DFT results

At the PBEsol level, K3Tl2InO6 (C2/m) shows an electron effective mass of 0.30 electron masses.

According to Stillinger-Weber (force field), Cd5ZnSSe5 (R3) (+1% biaxial strain in the (0001) plane) has a lowest optical phonon at the zone centre (negative if imaginary) of 77.75 cm⁻¹.

According to MS2, CaRbCsCl₄ (I4mm) ((001) plane strained biaxially by +2.4%, remaining dimensions unchanged) has a theoretical smallest direct gap of 5.613 eV.

According to PBEsol, ordered Cd₀.₂Mg₀.₈S₀.₂Se₀.₈ (Imm2) has a volume of 25.8 Å³ per atom.

According to AM05, PtLa₂S (R-3m) (using the La₂PtSe cell parameters) has a density of states within about 0.2 eV of the Fermi level of 0.686 states/eV per atom and a mean Fermi velocity of 2.533 10⁵ m/s.

At the r²SCAN level, Cs2PoI6 (I4/m) shows a theoretical smallest direct gap of 2.123 eV.

According to AM05, InCdRh (Imma) has a formation energy of -0.26 eV per atom.

At the r²SCAN level, Pd4AuAl (P-1) shows a volume of 15.1 Å³ per atom.

According to PBEsol, CuSrLiClF₅ (P1) has a magnetic moment of 0.22 μB per atom.

According to r²SCAN, ordered Mg₀.₅Cd₀.₅SnP₂ (I-4) has a density of 4.093 g/cm³, a mean distance to the nearest neighbour of 2.531 Å, a lattice constant a of 5.918 Å, a lattice constant c of 11.54 Å and a mean distance from the Sn site to its 4 nearest neighbours of 2.522 Å.

At the PBEsol level, NiCoGeSi₃ (R3m) (remark: without LO-TO splitting) shows a highest zone-center phonon of 374 cm⁻¹.

According to SCAN+rVV10, Rb2LaScS4 (P-3m1) has a volume of 27.2 Å³ per atom.

According to LDA, Fe₅Hf (F-43m) has a density of states within about 0.2 eV of the Fermi level of 1.006 states/eV per atom, a spin polarisation near the Fermi level of -24.23 % and a largest spin moment on one atom of 2.756 μB.

At the PET-OMat-S (machine-learned potential) level, In₅P₂N₂Sb (Cm) shows a formation energy of 0.04 eV per atom.

At the r²SCAN level, In2GaAl2P5 (R3m) (at 1 GPa) shows a lowest optical phonon at the zone centre (negative if imaginary) of 45.95 cm⁻¹.

According to B1WC, ordered AlP₀.₈Sb₀.₂ (I-4) has a theoretical band gap of 2.13 eV.

According to mBEEF, Al₄MgSr (P6/mmm) (+2% strain applied along the [11-20] axis) has a density of states within about 0.2 eV of the Fermi level of 0.414 states/eV per atom.

At the PBEsol level, Rb2TlSbO4 (Imm2) shows a formation energy of -1.36 eV per atom.

At the LDA level, ZnBeS₂ (Pmn2₁) shows an electron effective mass of 0.39 electron masses.

At the PBEsol level, ordered Sc₀.₂₅Ga₀.₂₅Al₀.₅N (P3m1) shows a bulk modulus of 179 GPa.

According to PBEsol+SOC, D022 Pd₃V (I4/mmm) has a magnetic moment of 0.12 μB per atom.

At the PBEsol level, ZnNi₂Sc₃ (P4/mmm) ((100) plane strained biaxially by +2.4%, remaining dimensions unchanged) shows a theoretical band gap of 0.00 eV.

According to r²SCAN, PbSi₂Ge₃ (P3m1) (using the SnSi₂Ge₃ cell parameters) has a mean distance to the nearest neighbour of 2.427 Å and a mean distance from the Pb site to its 4 nearest neighbours of 2.623 Å.

According to PBE0, ordered LiBa₀.₅Ca₀.₅As (P-3m1) has a theoretical band gap of 1.88 eV.